rev-vdW-DF2 predicts that monoclinic AuTlI4 (P2_1/c, monoclinic) (remark: doubtful: the gap is so narrow that the bands may be crossed or inverted) has a calculated min. direct gap of 0.125 eV.
r²SCAN gives a free-standing 2D crystal of BaSb2Te4 a calculated min. direct gap of 1.387 eV.
GW (G0W0 from PBE) gives GeSi3O8 (C2) a calculated min. direct gap of 8.076 eV.
GFN1-xTB (tight binding) predicts that 51R-SiC (R3m) (+1.5% uniaxial strain along [0001]) has a calculated min. direct gap of 3.003 eV. Measurements on unstrained SiC (3C, F-43m) find a smallest direct gap of 6.0 eV (298 K).